Q: What does r2SCAN+rVV10 give for the orthorhombic FeB(110)/tetragonal AlInAs₂(100) [zincblende (110)] interface?
A: The minimum interfacial distance is 2.06 Å and the interface dipole barrier is 0.0402 eV.

Q: What does r2SCAN+rVV10 give for P4/mbm Nb3B2(100) on C2/c Y2SiO5(10-1), fit 2?
A: The minimum interfacial distance is 2.15 Å and the interface dipole barrier is 0.769 eV.

Q: What does r2SCAN+rVV10 give for Fm-3m Al(111) on P3121 GaPO4(10-12), fit 2?
A: The minimum interfacial distance is 1.81 Å and the interface dipole barrier is -2.63 eV.

Q: What does r2SCAN+rVV10 give for the cubic HfC(100)/monoclinic Lu₂Si₂O₇(010) interface, coincidence cell 2?
A: The minimum interfacial distance is 2.29 Å and the interface dipole barrier is 1.55 eV.

Q: What does r2SCAN+rVV10 give for the tetragonal TaP(101)/orthorhombic ScAlN₂(100) [wurtzite (11-20)] interface, coincidence cell 2?
A: The minimum interfacial distance is 2.11 Å and the interface dipole barrier is 0.212 eV.

Task: estimate the r2SCAN+rVV10 result for the rhombohedral CdCN₂(011̄2)/trigonal SiO₂(101̄0) interface.
Answer: minimum interfacial distance 1.75 Å

Task: estimate the r2SCAN+rVV10 result for the hexagonal Tm(101̄0)/rhombohedral Bi₂Te₃(0001) interface.
Answer: minimum interfacial distance 2.79 Å and interface dipole barrier -1.12 eV

Q: What does r2SCAN+rVV10 give for the tetragonal FePt(100)/monoclinic InGa₃N₄(010) [wurtzite (11-20)] interface?
A: The minimum interfacial distance is 2.05 Å and the interface dipole barrier is 0.243 eV.

Task: estimate the r2SCAN+rVV10 result for P63/mmc PdTe(10-10) on F-43m CdTe(110).
Answer: minimum interfacial distance 2.91 Å and interface dipole barrier 0.263 eV

Q: What does r2SCAN+rVV10 give for the cubic SrO(100)/tetragonal Si₃Ge(110) [diamond structure (100)] interface?
A: The minimum interfacial distance is 1.70 Å and the interface dipole barrier is -2.71 eV.

Task: estimate the r2SCAN+rVV10 result for Fm-3m Al(111) on Pnma Ba3GeO(010).
Answer: minimum interfacial distance 1.77 Å and interface dipole barrier 2.15 eV

Q: What does r2SCAN+rVV10 give for the cubic ErMg(110)/orthorhombic Sr₂GeSe₄(010) interface, coincidence cell 2?
A: The minimum interfacial distance is 2.54 Å and the interface dipole barrier is 1.42 eV.

Q: What does r2SCAN+rVV10 give for the cubic Pb(111)/cubic BAs(111)B interface, coincidence cell 2?
A: The minimum interfacial distance is 2.83 Å.

Q: What does r2SCAN+rVV10 give for the rhombohedral Pt₃Te₄(0001)/trigonal Mg₄Ta₂O₉(0001) interface?
A: The minimum interfacial distance is 3.02 Å and the interface dipole barrier is 0.0848 eV.

Task: estimate the r2SCAN+rVV10 result for Fm-3m Na2Se(110) on Fd-3m Si(100), fit 3.
Answer: minimum interfacial distance 2.33 Å and interface dipole barrier -1.81 eV

Q: What does r2SCAN+rVV10 give for the hexagonal Sr(0001)/orthorhombic AlGaN₂(100) [wurtzite (11-20)] interface?
A: The minimum interfacial distance is 2.38 Å and the interface dipole barrier is -1.79 eV.